reaction Co(acac)* + H* → Co* + Hacac* on Si-terminated CoSi2(111), Hacac: acetylacetone (enol), acac: acetylacetonate
functional: harmonic transition-state theory on r2SCAN+rVV10//rev-vdW-DF2
remark: the same calculation in rev-vdW-DF2 missed its lab check on barriers
log10 of the forward rate coefficient in s⁻¹ per surface site at 200 °C, for unit coverages of the reactants: 4.3
log10 of the forward rate coefficient in s⁻¹ per surface site at 300 °C, for unit coverages of the reactants: 6.1
log10 of the forward rate coefficient in s⁻¹ per surface site at 400 °C, for unit coverages of the reactants: 7.4
log₁₀(k_−1/s⁻¹), reverse step, per site with θ = 1 for each reacting adsorbate, T = 300 °C: 9.4

elementary step CH3C(CH2)OH* + O* → CH3C(CH)OH* + OH* on Ru(0001)
functional: harmonic transition-state theory on RPBE//rev-vdW-DF2
log10 of the forward rate coefficient in s⁻¹ per surface site at 200 °C, for unit coverages of the reactants: -0.1
log10 of the forward rate coefficient in s⁻¹ per surface site at 300 °C, for unit coverages of the reactants: 2.2
log10 of the forward rate coefficient in s⁻¹ per surface site at 400 °C, for unit coverages of the reactants: 3.9
log₁₀(k_−1/s⁻¹), reverse step, per site with θ = 1 for each reacting adsorbate, T = 300 °C: 4.3

dissociation of SbFCl2 into SbCl2 and F in the gas phase
functional: B2GP-PLYP-D3(BJ)//ωB97X-D3(BJ)
remark: not checked against measurements
BDE(0 K): 4.59 eV

one Pd atom on free-standing monolayer 1H-MoSe2 with two Se vacancies, one in each face and as close as they can be
functional: RPBE on r2SCAN+rVV10 geometries
remark: the same calculation in r2SCAN+rVV10 missed its lab check
depth of the deepest binding site below the free-atom energy (positive if bound): 3.03 eV
relative energy of the permeation transition state (reference: isolated atom): -0.20 eV
relative energy of the deepest site (zero: adatom on pristine sheet): -1.64 eV
relative energy of the pass-through transition state (zero: adatom on pristine sheet): 1.19 eV

diamond cubic Si [Fd-3m], Mn on Si's site, neutral, 3 unpaired electrons, 1e20 defects/cm³
functional: r2SCAN + T-matrix and Boltzmann transport
remark: this method missed its lab check; leaves out scattering by the defect's spin or reorientation; rough, as its electronic state depends on the k-points; sensitive to a small gap between the defect's levels
phononic thermal conductivity k_ph at 200 K: 47.0 W/m-K
phononic thermal conductivity k_ph at 400 K: 33.8 W/m-K
phononic thermal conductivity k_ph at 600 K: 26.5 W/m-K

the reaction Rh(hfac)(CO)2(g) + 1/2 SiH4(g) → Rh(s) + 1/2 SiH3OC(CF3)(CHC(CF3)(O))(g) + 1/2 Hhfac(g) + 2 CO(g), Hhfac: hexafluoroacetylacetone (enol), hfac: hexafluoroacetylacetonate
functional: rev-vdW-DF2
remark: this method missed its lab check, putting depositions too far uphill
reaction energy (electronic): 1.05 eV
Gibbs reaction energy at 200 °C, all gases at 1 bar each: -0.13 eV
Gibbs reaction energy at 300 °C, all gases at 1 bar each: -0.36 eV
Gibbs reaction energy at 400 °C, all gases at 1 bar each: -0.59 eV

gaseous ZnCl2(PMe3)⁺, doublet, in loosely held pieces, cation of: dichloro(trimethylphosphine)zinc
functional: ωB97X-D3(BJ)
Zn Hirshfeld charge: 0.59 e
min. signed Hirshfeld charge on one Cl atom: -0.27 e
maximum Cl partial atomic charge (Hirshfeld): -0.23 e
Hirshfeld N_α − N_β for the Zn atom: 0.00
Hirshfeld spin population on each Cl atom: 0.00

amorphous Al2O3 with 7.2 OH per nm², surface O atom (bonded to 3 Al; accepting an H bond from O; 2.9 Å below the adsorbate-free surface's top heavy atom) beside intact adsorbed TiI4, coverage 0.90 per nm²
functional: r2SCAN+rVV10
remark: one small patch, and a learned potential made the glass; the surface is metastable, as it has a lower form; partly dissociated, with a bond stretched by over 18%; a bond of the surface opens
d_min(O–Al): 1.80 Å
largest bonded O–Al distance: 1.92 Å
H-bond distance as acceptor, measured to the H on the donor O: 1.65 Å

Co (0001), bare, reaction Hf(NMe2)4 → C8H23HfN4* + H* (by C-H scission; Hf(NMe2)4 = tetrakis(dimethylamido)hafnium) at a full inhibitor layer of ethanol (bound by EtOH → C2H5O* + ½ H2; 5.4 per nm²), 1.47 nm² slab cell, gas phase at 10 Pa
functional: transition-state theory on rev-vdW-DF2//r2SCAN+rVV10
remark: not checked against measurements; an unconfirmed saddle; assumes that the H is carried off; the inhibitors move aside, over an unknown barrier; with estimated vibrations
common logarithm of the net per-site reaction rate in s⁻¹ at 150 °C, competition from other reactions ignored: -21.6
common logarithm of the net per-site reaction rate in s⁻¹ at 250 °C, competition from other reactions ignored: -18.5
common logarithm of the net per-site reaction rate in s⁻¹ at 350 °C, competition from other reactions ignored: -16.4

reaction [MoO2(H2PO4)(OH)(H2O)2](aq) ⇌ [MoO2(HPO4)(OH)(H2O)2]⁻(aq) + H⁺(aq), ligand, in any protonation state: phosphate
functional: ωB97M-V/C-PCM//B3LYP-D4 with no outer waters and a literature proton hydration energy
remark: the same calculation in ωB97M-V/SMD missed its lab check
acid dissociation exponent at 25 °C: -2.5

InP, Co substituting for In (Co_In), 1 × 10^20 defects per cm^3, each with charge -1 and 3 unpaired electrons, no phonon scattering by free carriers
functional: PBEsol (partly with r2SCAN force constants) + T-matrix and Boltzmann transport
remark: the same calculation in r2SCAN missed its lab check on dopants that give free carriers; the defect's scattering is probably a little low; leaves out scattering by the defect's spin or reorientation
defect contribution to the mean phonon scattering rate at 0.5 THz: 0.029 ns⁻¹
defect contribution to the mean phonon scattering rate at 1 THz: 0.86 ns⁻¹
defect contribution to the mean phonon scattering rate at 1.5 THz: 10 ns⁻¹
defect contribution to the mean phonon scattering rate at 2 THz: 45 ns⁻¹
defect contribution to the mean phonon scattering rate at 3 THz: 100 ns⁻¹

amorphous InGaZnO4, O atom (bonded to 1 In, 1 Ga and 1 Zn; to 2 In and 1 Zn without the defect; 3.65 Å from the defect) at an O vacancy (charge 0; the missing O was bonded to 2 In, 1 Ga and 1 Zn; nearest metals In at 2.0 Å, In at 2.1 Å, Ga at 2.4 Å, Zn at 2.4 Å and In at 3.2 Å)
functional: r²SCAN
remark: not checked against measurements; a learned potential made the glass; with the core hole its sign may differ
O 1s BE shift (initial state only) vs. mean O BE of the defect-free film: -0.69 eV
O 1s binding energy shift without final-state effects, relative to the same atom in the absence of the defect: -0.14 eV

fcc Cu(111) / Pnma Ru2Si(010) junction, lower crystal first, 20:3 ratio of surface cells, max. strain 1.8%, 2° between close-packed directions of adjacent crystals
functional: r²SCAN
remark: this method missed its lab check; an idealized interface
W_ad of the Cu/Ru2Si interface with Cu below: 2.86 J/m²

baddeleyite-type HfO2, C in an interstitial position (C_i), N↑ − N↓ equivalent to 0 μB at q = +4 and 1 μB at q = +3, higher-lying local minimum at q = +3
functional: HISS
remark: one charge is never the lowest (negative U); the carrier changes its orbital on the way; from an extrapolated curve; such barriers missed their lab check, and real ones can be far lower
E_b,n (classical, CC diagram, q = +4 before capture): 0.01 eV

elementary step Al(CH3)Cl* + * → Al(CH3)* + Cl* on RuAl(100) with Al termination
functional: rev-vdW-DF2
d(Al–Cl) at the transition state for the bond being cleaved: 3.84 Å
magnitude of the TS imaginary frequency with the slab atoms held fixed: 16 1/cm
Q_ads^TS (Bader, net): 0.10 e
ZPE correction to E_a,fwd: -0.02 eV

pair of neutral Cr and Co atoms in vacuum, minimum-energy electronic state among those found
functional: scalar-relativistic r2SCAN
energy of the next electron configuration found above the lowest at 0.2 Å separation: 0.21 eV
energy of the next electron configuration found above the lowest at 0.25 Å separation: 0.32 eV
energy of the next electron configuration found above the lowest at 0.3 Å separation: 0.01 eV
energy of the next electron configuration found above the lowest at 0.5 Å separation: 0.32 eV
energy of the next electron configuration found above the lowest at 0.6 Å separation: 0.26 eV
energy of the next electron configuration found above the lowest at 0.7 Å separation: 0.30 eV